{"compound": "intermetallic WMoAuAl5", "space_group": "Pmm2, No. 25", "method": "WC", "calculated electronic band gap [eV]": 0.00}
{"compound": "Mg3S2Se", "space_group": "Cm", "method": "LDA", "energy relative to the ordered Cc structure [meV per atom]": 2.656}
{"compound": "Ir4Rh5Ni", "space_group": "P4/mmm", "method": "r2SCAN", "atomic volume [Å³ per atom]": 13.7}
{"compound": "Ti2Mo2C3", "space_group": "R-3m", "system": "on the lattice of Zr2Mo2C3", "method": "HSE06", "calculated electronic band gap [eV]": 0.00}